Calculated properties

| Compound | Symmetry | System | Theory | Remark | Surface energy [J/m²] |
|---|---|---|---|---|---|
| In3Al2NP4 (0 1 0) surface | Cm | d_slab = 3.9 Å | r2SCAN+rVV10 | - | 0.78 |
| Y2Nb2C3 (1 1 0) surface | C2/m | d_slab = 9.7 Å | DFT (PBEsol) | - | 2.18 |
| InAu2Sb (11-20) surface | P-6m2 | d_slab = 8.6 Å | DFT (PBEsol) | - | 0.75 |
| Ca2PF | Pmmn | (010) surface, 4.2 Å film | SevenNet-l3i5 (machine-learned potential) | - | 0.60 |
| lithium oxide (Li2O) | P4_2/mnm | (0 0 1) facet, d_slab = 9.2 Å | SCAN | doubtful: it includes the strain energy of another functional's geometry | 1.35 |
| nickel monoboride (NiB) | I4_1/amd | (1 1 0) facet, d_slab = 6.2 Å | r2SCAN meta-GGA | - | 1.57 |
| BaPdAg2 (10-10) surface | R-3m | d_slab = 8.0 Å | TM | doubtful: it includes the strain energy of another functional's geometry | 0.96 |
| LaPTe (0 1 0) surface | Pnma | d_slab = 10.1 Å | r2SCAN meta-GGA | - | 0.78 |